Computed values

According to mBJ, LiAsZr<sub>2</sub>O<sub>6</sub> in P4/mmm, #123 has a mean electron effective mass of 0.65 electron masses.
According to r²SCAN, CsBaBr<sub>3</sub> in Pnma, #62 has a mean electron effective mass of 0.38 electron masses.